r2SCAN+U predicts that strontium titanium fluoride (Sr₂TiF₇) [P2₁/c, monoclinic] has a n(Ti 3d) per atom summed over filled states of 1.9, a barycentre of the filled part of the Ti 3d band referenced to the valence band edge Ev of -3.41 eV, a n(F 2p) per atom summed over filled states of 5.7 and a barycentre of the filled part of the F 2p band referenced to the valence band edge Ev of -5.29 eV. r2SCAN+rVV10 gives Ac₄B₄Br₅ [C2/m, monoclinic] a light transmittance τv of a 10 nm layer of 62 %, a hyperbolic bandwidth of 0.57 eV and an interband ε2 averaged over 800–2500 nm of 7.0. r2SCAN shifted to the HSE06 gap predicts that kesterite-type Ag₂ZnGeSe₄ has a theoretical E_onset − Eg of 0.13 eV, a direct-transition absorption onset at α = 10 × 10⁴ cm⁻¹ of 2.35 eV, an α at 589 nm (direct transitions only) of 6.7 per μm and a maximum theoretical PV efficiency for a 0.5-micrometer-thick absorber (direct absorption only) of 29.6 %. r2SCAN+rVV10 predicts that Na₂SrI₂Br₂ [C2/m, monoclinic] has an average QTAIM charge of Na of 0.87 e, an average QTAIM charge of Sr of 1.58 e, an average QTAIM charge of I of -0.81 e and an average QTAIM charge of Br of -0.84 e. r²SCAN predicts that LaY3Cu2 [P4/mmm] has a L* of 81, a CIELAB a* of -3, a b* of 6 and a CIELAB chroma of 7. r²SCAN gives intermetallic BaAuIn₂Ga [I4mm, tetragonal] a L* of 80, a CIELAB a* of 3, a b* of 2 and a CIELAB chroma of 3. r2SCAN+rVV10 predicts that Rb₂AuBr₂Cl₂ [P1̄, triclinic] has a hole effective mass at 22° from [11̄1̄] of 2.9 m₀ and a hole effective mass at 11° from [101] of 13 m₀. r2SCAN+U predicts that CrTi₃Sn₂(PO₄)₆ [R3, rhombohedral] has a main component Vzz of the EFG tensor at Cr of 0.064 ×10²¹ V/m², an asymmetry parameter η of the Cr EFG tensor of 0.00, a Cr NQCC (absolute value) of 0.232 MHz and a highest nuclear quadrupole resonance frequency of chromium of 0.116 MHz. HSE06 gives sodium magnesium indium bromide (Na₃MgIn₃Br₈) [R3̄m, rhombohedral] a theoretical band gap of 2.85 eV. r2SCAN+U+rVV10 gives CsCuCo2Cl8 [R-3] a shortest Co–Cl distance of 2.21 Å, a shortest Cu–Cl distance of 2.36 Å and a shortest Cs–Cl distance of 3.57 Å. r²SCAN gives VWMo2 [Fm-3m] a shear modulus G of 116 GPa, an elastic modulus of 303 GPa, a Poisson's ratio ν of 0.31, a crystal density of 11.7 g/cc, an incompressibility K of 268 GPa and an elastic anisotropy index Aᵁ of 0.32. r2SCAN+rVV10 gives rubidium magnesium ruthenium chloride (RbMgRuCl₆) [P312, trigonal] a magnetic moment per atom of 0.00 μB per atom. r2SCAN+rVV10 predicts that C7H6AgNO2 [Pna21] has a C11 of 27.7 GPa, a C12 of 11.4 GPa, a C13 of 17.4 GPa, a C22 of 20.8 GPa, a C23 of 14.1 GPa and a C33 of 20.5 GPa. r2SCAN shifted to the HSE06 gap predicts that SrPdF4 [Fddd] has an a-axis refractive index at 589 nm of 1.68, a b-axis refractive index at 589 nm of 1.56 and a nc(589 nm) of 1.67. r²SCAN predicts that intermetallic YAuZn [P6₃/mmc, hexagonal] has a ΔHf of -0.74 eV per atom. r2SCAN shifted to the HSE06 gap gives europium gadolinium beryllium oxide (EuGd₂BeO₅) [P2₁/c, monoclinic] a b-axis refractive index at 589 nm of 2.16, a nc(589 nm) of 2.16 and an a-axis refractive index at 589 nm of 2.23. r2SCAN+rVV10 predicts that tin-119 Mössbauer spectra of silver tin chloride (Ag₂SnCl₄) [I4₁/amd, tetragonal] has a Sn isomer shift relative to CaSnO₃ or SnO₂ of 4.35 mm/s, a Mössbauer quadrupole splitting of tin of -0.77 mm/s, a main component Vzz of the EFG tensor at Sn of 9.33 ×10²¹ V/m² and an asymmetry parameter η of the Sn EFG tensor of 0.00. r2SCAN+rVV10 gives HgCdS2 [I-42d] an average Bader volume of Hg of 25.1 Å^3, an average Bader volume of Cd of 20.5 Å^3 and an average Bader volume of S of 27.8 Å^3. r²SCAN predicts that intermetallic LaY₃Ni₈ [R3m, rhombohedral] has a La 5d projected DOS at the Fermi level (states/eV per La atom) of 0.27, a La 4f projected DOS at the Fermi level (states/eV per La atom) of 0.048, an Y 4d projected DOS at the Fermi level (states/eV per Y atom) of 0.28 and a Ni 3d projected DOS at the Fermi level (states/eV per Ni atom) of 0.29. r²SCAN gives intermetallic YAg₈Al₄ [I4/mmm, tetragonal] a L* of 80, a CIELAB a* of 6, a b* of 3 and a CIELAB chroma of 7. r2SCAN+rVV10 predicts that C12H9ClN2S [P-1] has an electron effective mass m* of 4.00 m₀. r2SCAN+rVV10 predicts that Rb2SrPaS4 [P2/m] has an electron DOS effective mass of 2.3 m₀, an effective conduction band density of states (300 K) of 9e+19 per cm³, an energy distance to the next-lowest conduction band with the same spin orientation of 0.02 eV, a spin splitting between the conduction band edges of 0.22 eV, a hole effective mass mh* of 22 m₀ and a valence band DOS mass of 8.0 m₀. r²SCAN predicts that intermetallic FeAl₂ [Fd3̄m, cubic] has a V/N of 13.6 A^3/atom. r2SCAN+U gives chromium hafnium niobium oxide (CrHfNbO₆) [P4₂nm, tetragonal] an electron effective mass m* of 1.50 m₀.